DFT results

## tetragonal Sn(101)/trigonal La2O3(0001) interface
r2SCAN+rVV10 with HSE06 band edges results
remark: this method failed a lab check: a barrier's change between two metals on one substrate
electron barrier: 1.91 eV
hole barrier: 3.36 eV

## B2 YAg(110)/TiO2(101) [I4_1/amd] interface
r2SCAN+rVV10 with HSE06 band edges results
remark: this method failed a lab check: a barrier's change between two metals on one substrate
electron barrier: 0.07 eV
hole barrier: 3.52 eV

## Fm-3m InTe(100) on Pnma Sr3GeO(010)
r2SCAN+rVV10 with HSE06 band edges results
remark: this method failed a lab check: a barrier's change between two metals on one substrate
electron barrier: 0.83 eV
hole barrier: -0.17 eV

## La2Sn5/AlN(10-10) contact
r2SCAN with HSE06 band edges results
remark: this method failed its lab check
electron barrier: 2.45 eV
hole barrier: 3.16 eV